First-principles data

Si4O5N2 (amorphous), reaction Si-O + H2O → Si-OH + H-O of one molecule with one Si-O bond, transition structure for scission of a representative 1.62 Å bond in a 128° Si–O–Si bridge, target Si bound to 4 O, departing O to 2 Si
functional: r²SCAN+rVV10
remark: a learned potential made the glass; the highest of 2 saddles
imaginary frequency ν‡ with the rest of the glass network frozen: 687 cm^-1
separation between the Si under attack and the departing O: 1.83 Å
distance of the molecule's oxygen atom from the attacked silicon atom: 1.78 Å
O(molecule)–H(transferred) distance: 1.38 Å
O(leaving)–H(transferred) distance: 1.11 Å

WCl6 on fluorinated α-Al2O3(0001) with 15.3 bridging F/nm², molecular adsorbate, areal density 0.73 nm⁻²
functional: r²SCAN+rVV10
shortest non-bonded adsorbate Cl to surface F distance: 3.23 Å
largest change in d(W–Cl) from the free to the adsorbed molecule: 0.001 Å

amorphous In-Ga-Zn oxide (In:Ga:Zn = 2:2:1), O atom (bonded to 4 In; 2.82 Å from the defect) at interstitial H (charge -1; as H on metal; nearest metals Zn at 1.6 Å, In at 2.0 Å, In at 3.3 Å, Ga at 3.4 Å and In at 3.6 Å)
functional: HSE06 on r²SCAN geometries
remark: such values missed their lab check; a learned potential made the glass; usually not the lowest form at this charge; includes a lasting rearrangement of the glass
NQCC C_Q for ¹⁷O: 1.44 MHz

a-SiO2 slab with 4.1 surface OH per nm², reaction O-H* + Ru(tmm)(CO)3 → O-Ru(CO)3(tmm·H)* (Ru(tmm)(CO)3 = tricarbonyl(trimethylenemethane)ruthenium) at a full inhibitor layer of butyltrihydroxysilane (bound by Si(nBu)(OH)3 + H* → SiC4H11O2* + H2O; 2.8 per nm²), lateral cell area: 1.45 nm²
functional: ωB97M-V//r²SCAN+rVV10
remark: not checked against measurements; from a constrained structure, not a true saddle; one patch of a glass that a learned potential made; the slab has a lower form; the true top may be higher
E_TS − E(separated reactants): -0.11 eV
reaction barrier from the adsorbed state: 0.65 eV
inhibitor-induced shift in transition-state energy (inhibited minus uninhibited surface, each at its best site): -0.24 eV

baddeleyite-type hafnium dioxide, Hg_Hf, total spin moment of 1 μB in the -1 charge state and 0 μB in the -2 charge state
functional: HSE06
offset ΔQ of the potential energy curve minima for charge states -1 and -2: 2.94 amu^½ Å
largest single-atom relaxation between charge states -1 and -2: 0.14 Å

Si–Si bond rupture on H₂O attack in aqueous medium (silicon represented by the cluster SiH2F–SiH3), neat H₂O, associative path, 3 added explicit H₂O
functional: PBE0-D3(BJ)/SMD//B3LYP-D4
remark: this method missed its lab check; the vibrations don't confirm a saddle
relative Gibbs energy of TS2 (Si-Si cleavage, 25 °C, separated reactants = 0): 89.1 kJ mol⁻¹

Cl substituting for Co at the Σ9 (221)[1-10] symmetric tilt grain boundary in fluorite CoSi2, 2.36 solute atoms per nm²
functional: PBEsol + Landauer transport
remark: the same calculation in r2SCAN missed its lab check on pure metals' clean boundaries; the solute changed the boundary's structure; may not be converged
change in specific resistance relative to the clean grain boundary: 1.4 fΩ m²
Sharvin-corrected specific resistance: 3.29 fΩ m²
average reflection probability R: 73.0 %
Landauer conductance per unit cross-sectional area: 0.2216 ×10¹⁵ S/m²

H interstitial defect in a low-density amorphous InGaZnO4 network (5.53 g cm⁻³), q = +1, O–H group with O–Ga = 1.95, 2.17 Å, O–Zn = 2.20 Å, H···O = 2.13 Å to the next O
functional: r2SCAN
remark: a learned potential made the glass; this method's wavenumbers just missed their lab check
harmonic O–H bond-stretching wavenumber: 3565 cm^-1
length of the O–H bond: 0.976 Å
Q_B(H): 0.59 e

an O vacancy with added NH near the interface of amorphous HfO2 on amorphous In3GaZn2O8, 0.5 Å into the amorphous In3GaZn2O8 from interface 1
functional: HSE06
remark: one site in one model; a lower structure may be missing; the passivant doesn't stay bonded at the defect; includes a wider rearrangement of the stack; not checked against measurements
binding energy (positive if bound) relative to a free NH radical, charge +2 before and after: 2.63 eV
binding energy relative to an isolated NH radical (positive if bound) with the Fermi level at the valence band maximum of amorphous In3GaZn2O8: 5.06 eV

hexagonal La2O3 in P-3m1, Si on La's site, charge +1, atom: O with 5 La at 2.38 to 2.86 Å, 3.6 Å from the defect
functional: r²SCAN ΔSCF
remark: such values missed their lab check
O 1s BE shift referenced to the same crystallographic site in the pristine host: -0.19 eV
O 1s core-level shift with respect to the site-averaged pristine bulk value: -0.45 eV
initial-state O 1s binding-energy shift with respect to the corresponding site in the pristine crystal: -0.29 eV
core-hole screening component of the oxygen 1s XPS chemical shift vs. the same crystallographic site in the defect-free crystal: 0.10 eV

TiSi2 (titanium disilicide) in Fddd, #70, vacancy-mediated Co diffusion, on the Ti sublattice, in a pair with one Ti vacancy, cell setting with a < b < c
functional: r2SCAN
remark: this method missed its lab check; a structure wasn't relaxed in its final electronic state; an upper bound
activation energy of diffusion at a fixed vacancy concentration: 3.75 eV

polar orthorhombic (Pca21) HfO2 with Ti on 6.25% of the cation sites, polar-phase (001) in-plane lattice, ε_∥ = -2%, this phase in its lowest-energy epitaxial orientation, single quasirandom Hf30Ti2O64 supercell
functional: r²SCAN+rVV10
cell volume normalised by the number of cation sites: 32.83 Å^3
average in-plane normal stress, (σ_1 + σ_2)/2, tension positive: -0.3 GPa